Formula  Symmetry  Case  Method  Remark  Result  expt.
zincblende CdTe(110) slab  F-43m  6.8 Å thick film  HSE06  -  computed smallest direct gap 2.364 eV  bulk CdTe (zinc blende, F-43m): band gap = 1.47 eV (298 K)
Ru2GaAl(110) slab  P4/mmm  8.4 Å thick film  PBEsol  -  D(E) averaged from about 0.2 eV below to about 0.2 eV above EF 0.981 states/eV per atom  -
NbVP2  Imm2  -  PBE  -  unit-cell parameter a 3.246 angstrom; b 3.287 angstrom; c lattice constant 11.05 angstrom; crystallographic density Dx 5.796 g cm⁻³; mean nearest-neighbour distance 2.450 angstrom; smallest interatomic separation 2.414 angstrom  -
LiC  Immm  biaxially strained by -1.5% in the (100) plane  mBJ  -  computed largest energy gap near the Fermi level 4.137 eV; computed electronic gap between occupied and empty levels 4.137 eV  -
Ni2GeSi(010) slab  P21/m  6.9 Å thick film  PBE  -  mean nearest-neighbour distance 2.288 angstrom; film thickness t from the outermost nuclear positions 5.329 angstrom; smallest interatomic separation 2.256 angstrom  -
Cd3HgTe4(010) slab  Cm  11.5 Å thick film  PBEsol  -  ionization potential 5.24 eV  -
brucite MgH2O2  -  ultrathin sheet, 3-layer slab  HSE06@PBE  -  computed electronic band gap 5.06 eV  -
SiSn  R3m  -  PBEsol  -  unit-cell parameter a 4.236 angstrom; c lattice constant 72.76 angstrom  -
SnCuO2  P4mm  -  LDA  doubtful: it relaxed to a cell whose proportions differ from the given one's by over 8%  D(E) averaged from about 0.2 eV below to about 0.2 eV above EF 0.470 states/eV per atom; Fermi velocity averaged over the Fermi surface 3.329 10⁵ m/s  -
Ta4GeC3  P-43m  neutral Ta vacancy, 64-atom cell, from the pure elements  PET-OMat-S (machine-learned potential)  -  defect formation enthalpy ΔHf 3.03 eV  -
Ge3N4  I-43d  neutral F in an interstitial position, 28-atom simulation cell  rSCAN  -  cell spin magnetic moment 1 Bohr magnetons; maximum atom-resolved spin moment 0.102 Bohr magnetons  -
NiFe  C2/m  (100) surface, 4.1 Å film  PBE  -  work function 4.74 eV  -